* initially bare amorphous HfO2, after adsorbing 7.5 HBr per nm², 1.20 nm² cell: r²SCAN+rVV10 (remark: a rebuilt layer, which a real surface needn't reach; from a provisional projection; one patch of a glass that a learned potential made) average Br–Hf ICOHP of added Br bonded to 1 Hf -5.19 eV, mean Br-Hf bond order (ICOBI) for added Br bonded to 1 Hf 1.03